Simulation summary

ScGe2TaO8 [I-4m2, tetragonal] was studied in mTASK, where its mean electron mass equals 1.82 electron masses.
Within rSCAN, TiSn3C4 [P3m1, trigonal] is found to have a mean electron mass of 0.67 electron masses.
Within r²SCAN, CsScS2O8 [P-3m1, trigonal] (remark: doubtful) is found to have a mean electron mass of 1.34 electron masses.
Within r²SCAN+rVV10, Pb3Cl3IBr2 [R3, rhombohedral] is found to have a mean electron mass of 0.46 electron masses.